Computed values

PBE+rVV10L gives a (010) slab of orthorhombic TiO<sub>2</sub> in Pnma, no. 62 (9.4 Å film) (remark: doubtful: it includes the strain energy of another functional's geometry) a surface formation energy of 0.58 J/m². Experimentally, TiO2 (rutile, P42/mnm) has a mean surface energy of 2.2 J/m² (calorimetry).
PBE+D3(BJ) gives the point defect S<sub>Br</sub> (next to 2 Hg) in tetragonal CdHgBr<sub>4</sub> in P-4m2, no. 115 (under +0.75% of biaxial strain in the (001) plane, 1 in 16) a lattice parameter along the a axis of 4.205 Å, a c-axis length of 11.04 Å, a mean distance between the dopant and its 2 nearest neighbours of 2.446 Å and a volume change per atom of -1.973 %.
SevenNet-0 (machine-learned potential) predicts that the point defect In<sub>Ga</sub> (q = 0) (site 2 of 2) in triclinic InGaAlAs<sub>3</sub> in P1, no. 1 (24-atom cell, from the pure elements) has an E<sub>form</sub> of 0.30 eV.
DFT (r2SCAN) gives monoclinic Sn<sub>2</sub>Si<sub>3</sub>Ge<sub>11</sub> in Pm, no. 6 a formation energy per atom of 0.07 eV/atom.